Computed values

We ran PW91 on a neutral Nb-on-W antisite in Nb2WCrN2 [P4mm] (24-atom cell) and found that its density of states within about 0.4 eV of the Fermi energy is 0.361 states/eV per atom.
We ran LDA on an atomically thin sheet of TiSnSe4 and found that its density of states within about 0.4 eV of the Fermi energy is 0.310 states/eV per atom.
When TaNbAl10 [No. 149] is calculated with PBEsol (remark: doubtful), the density of states within about 0.4 eV of the Fermi energy is 0.489 states/eV per atom.
We ran PBEsol on Na [Im-3m] (remark: doubtful) and found that its density of states within about 0.4 eV of the Fermi energy is 0.507 states/eV per atom.
When a Ti atom occupying a W lattice site in WGe2 [No. 71] (+0.8% (100) epitaxial strain, dopant fraction 1/9) is calculated with PBE, the density of states within about 0.4 eV of the Fermi energy is 0.328 states/eV per atom.
When a neutral Al monovacancy (next to 10 Al and 2 Cu) in CuAl6 [No. 12] (simulation box of 28 atoms) is calculated with LDA, the density of states within about 0.4 eV of the Fermi energy is 0.382 states/eV per atom.
When a Sb atom occupying a Ge lattice site (site 3 of 3) in SnSi4C2Ge3 [No. 8] (1/9 substitution) is calculated with r2SCAN, the density of states within about 0.4 eV of the Fermi energy is 0.084 states/eV per atom.
When a Mn atom occupying a Ni lattice site in rammelsbergite (NiAs2) (12.5% Mn doping) is calculated with PBE, the density of states within about 0.4 eV of the Fermi energy is 0.325 states/eV per atom, the spin polarization ratio near the Fermi energy is -3.44 %, the total spin magnetic moment of the cell is 0.999 μB and the largest atomic spin magnetic moment is 1.442 μB.
When a neutral Sr monovacancy in SrTiNi2Sb2 [No. 160] (simulation box of 24 atoms) is calculated with PBEsol (remark: doubtful: the average over energy may be far from the value at the Fermi level itself, and can even change the other way), the density of states within about 0.4 eV of the Fermi energy is 0.316 states/eV per atom.
We ran PBE+D3(BJ) on Y substituting for Hf (next to 6 Se) in HfTaSe3Te [Pm] (25% Y) (remark: doubtful) and found that its density of states within about 0.4 eV of the Fermi energy is 0.369 states/eV per atom.
We ran TPSS on a Cu atom occupying a Ni lattice site (site 1 of 4) in Fe2PtNi9 [No. 123] (11.1% Cu doping) and found that its density of states within about 0.4 eV of the Fermi energy is 0.994 states/eV per atom, its spin polarization ratio near the Fermi energy is -51.15 %, its total spin magnetic moment of the cell is 10.32 μB and its largest atomic spin magnetic moment is 2.848 μB.
When a P atom occupying a Si lattice site (next to 4 Ge) in Si2CGe [No. 25] (6.25% P doping) is calculated with optB88-vdW, the density of states within about 0.4 eV of the Fermi energy is 0.159 states/eV per atom.